BLYP predicts that Nb2CP MAX phase has a formation energy of -0.8 eV per atom. GGA-PBEsol gives CoCuAl2 in Fm-3m, #225 a formation energy of -0.4 eV per atom. GGA-PBE gives ScAlN2 in R3m, #160 (remark: doubtful: it includes the strain energy of another functional's geometry) a formation energy of -1.4 eV per atom. SevenNet-0 (machine-learned potential) gives A15 V3Pt a formation energy of -0.4 eV per atom.